Simulation summary

crystal  symmetry  theory  remark  ΔH_mix relative to BaSrTi2O6 (Amm2) and BaSrHf2O6 (Amm2) [meV/atom]
Ba1 Hf1 O6 Sr1 Ti1  Pmmm  PBE  doubtful: the cell and its end members may not have kept one structure  13.62